Calculated properties

SiHCl3 on an initially clean (110) surface of InP, non-dissociative adsorption, θ = 0.68 nm⁻² by r2SCAN+rVV10 (remark: at best metastable, as a reacted form is lower in r2SCAN+rVV10) => d_min(Cl_ads-In_surf) 2.72 angstrom, d_min(Si_ads-P_surf) 2.31 angstrom, largest adsorption-induced change in Si-Cl bond length 0.201 angstrom, largest adsorption-induced change in Si-H bond length 0.029 angstrom